DFT results

[r²SCAN] trigonal AlRuSrO6 (P312): shear sound speed (polycrystalline) = 3.004 km/s, θD from the mean sound velocity = 426.5 K
[PET-OMat-S (machine-learned potential)] hexagonal Fe6Ho2BC3 (P-6m2): shear sound speed (polycrystalline) = 3.792 km/s, θD from the mean sound velocity = 575.4 K
[PET-OMat-S (machine-learned potential)] triclinic WMoZr10 (P-1): shear sound speed (polycrystalline) = 1.756 km/s, θD from the mean sound velocity = 210.8 K
[SevenNet-l3i5 (machine-learned potential)] monoclinic Ba4GeTeIBr (P2/m): shear sound speed (polycrystalline) = 1.378 km/s, θD from the mean sound velocity = 130.3 K
[PET-OMAD-S (machine-learned potential)] monoclinic Cd4Mg2Se2S3Te (Cm): shear sound speed (polycrystalline) = 1.812 km/s, θD from the mean sound velocity = 203.5 K
[GGA-PBEsol] monoclinic SnPbCdZnRb4 (Cm): shear sound speed (polycrystalline) = 1.211 km/s, θD from the mean sound velocity = 118.0 K
[MACE-MPA-0 (machine-learned potential)] orthorhombic Fe8Zr2SiGe3 (Amm2): shear sound speed (polycrystalline) = 2.431 km/s, θD from the mean sound velocity = 343.4 K
[GGA-PBEsol] orthorhombic Zn3Mg3Ni4Sr2 (Cmmm): shear sound speed (polycrystalline) = 2.635 km/s, θD from the mean sound velocity = 334.9 K
[PET-MAD-S 1.6 (machine-learned potential)] monoclinic BiSn2Cd2Sb3 (C2): shear sound speed (polycrystalline) = 1.724 km/s, θD from the mean sound velocity = 174.3 K
[PET-OMat-S (machine-learned potential)] triclinic Al6B2N2As5P (P1): shear sound speed (polycrystalline) = 3.725 km/s, θD from the mean sound velocity = 476.4 K
[PET-OMat-S (machine-learned potential)] tetragonal Ni2Ti2ZrHf3 (I4mm): shear sound speed (polycrystalline) = 2.021 km/s, θD from the mean sound velocity = 258.8 K
[GGA-PBEsol] orthorhombic AlGa3Sc2N6 (Cmmm): shear sound speed (polycrystalline) = 5.029 km/s, θD from the mean sound velocity = 770.6 K